Computed values

When Cs5H4F [C2/m, #12] is calculated with HSE06, the lowest zone-centre optic mode frequency (negative when imaginary) is 33.73 cm-1.
When barium carbonate [R3m, #160] (+1% biaxial strain in the (0001) plane) is calculated with HSEsol, the computed VBM–CBM gap is 6.39 eV.